Simulation summary

tetragonal FePdOTe(100) surface (space group P4/nmm, tetragonal), 5.8 Å film
functional: r2SCAN meta-GGA
remark: doubtful: it includes the strain energy of another functional's geometry
surface energy σ: 0.71 J m-2

Li8TeSe3O16 (space group P2)
functional: GGA-PBEsol
G_H: 44.60 GPa
Young's modulus E in the Hill approximation: 112.5 GPa
highest phonon frequency at q = 0 for the cell used in the calculation: 785.3 cm-1
alloy formation enthalpy from the P4122 parent compounds Li2TeO4 and Li2SeO4: 4.929 meV per atom
Poisson's ratio (Hill): 0.261
isotropic aggregate V_P: 5.881 km s⁻¹